[r2SCAN meta-GGA] ordered K0.25Na0.75F (Cmmm): effective mass of electrons along the crystallographic c axis = 0.57 m_0, electron effective mass along b = 0.57 m_0, conduction-band effective mass along a = 0.58 m_0
[r2SCAN meta-GGA] NaH3F4 (R-3c): electron eff. mass (ab plane) = 0.58 m_0, effective mass of electrons along the crystallographic c axis = 0.64 m_0